We ran PBEsol on a neutral native Cu interstitial (Cu_i) in CuGa5 (I4/mcm) (24-atom cell) and found that its density of states within about 0.4 eV of the Fermi level is 0.342 states/eV per atom.

We ran PBEsol on a neutral Pt antisite on the Cu site (Pt_Cu) (site 1 of 6) in Pt2Cu3 (Pm) (30-atom cell) and found that its density of states within about 0.4 eV of the Fermi level is 0.633 states/eV per atom.